Computed values

NbSe2 (niobium(IV) selenide) in P-3m1, no. 164, on the lattice of NbS2; rev-vdW-DF2 (remark: without LO-TO splitting); highest optical phonon frequency at Γ 322 cm^-1
RhPtCu6 in P-6m2, no. 187; DFT-PBE (remark: doubtful: it includes the strain energy of another functional's geometry); ΔEf 0.00 eV atom⁻¹
W3NbS8 in P-6m2, no. 187, +1.5% biaxial strain in the (0001) plane; PBE+D3(BJ) (remark: doubtful); N(E) within ~0.4 eV of EF 0.188 states/eV per atom
Ge2CO6 in C2, no. 5; DFT-r2SCAN (remark: doubtful: it includes the strain energy of another functional's geometry); ΔEf -1.48 eV atom⁻¹
V2Te3 in R-3, -1% biaxial strain in the (0001) plane; DFT-PBE; N(E) within ~0.2 eV of EF 1.024 states/eV per atom; spin polarisation in the vicinity of the Fermi level 86.12 %; highest spin magnetic moment among all atomic sites 2.001 μ_B; strain energy 1.364 meV per atom; average in-plane normal stress (+ tensile, − compressive) -0.835 GPa
SnS2 (stannic sulfide) in Fd-3m, no. 227, -1.6% uniaxial strain along [111]; PBE0@PBE; theoretical minimum direct energy gap 2.737 eV [observed: unstrained SnS2 (CdI2 type, P-3m1): smallest direct gap = 2.88 eV (single crystal, forbidden direct transitions, optical absorption)]
YAlO3 (yttrium monoaluminate) in I4/mcm, no. 140; AM05 (remark: doubtful: it includes the strain energy of another functional's geometry); ΔE relative to R-3c 19.77 meV per atom
La2AuZn in P4/mmm, no. 123; DFT-PBEsol; ΔEf -0.50 eV atom⁻¹
TaCu in Pm-3m, no. 221; DFT-PBEsol; ΔEf 0.20 eV atom⁻¹
Ir2PtNiSi4 in Pm, no. 6; PET-OMat-S (machine-learned potential); bulk modulus 188 GPa
Ca2ZrTiO6 in I4/m; DFT-PBEsol (remark: without LO-TO splitting); highest optical phonon frequency at Γ 821 cm^-1
Sn3SiC4 in Amm2, no. 38, Imm2 order; vdW-DF-cx; reciprocal of the direction-averaged inverse hole effective mass 0.279 m0